Calculated properties

* hydrogenated amorphous carbon (a-C:H) with 36% H (modelled as C96H54), reaction C=C + HBr → C(Br)-CH of one molecule with one C=C bond, at one 1.34 Å bond picked as typical, with the attacked C bonded to 1 H and 2 C, and the double bond's other C to 3 C at angles of 113° and 127° to the bond, in the product: r²SCAN+rVV10 (remark: the glass is a bond-switching model) distance from the attacked C to the double bond's other C 1.52 Å, C–Br_mol distance at the attacked C 1.95 Å, d(Br_molecule–H_transferred) 2.35 Å, distance from the double bond's other C to the transferred H 1.08 Å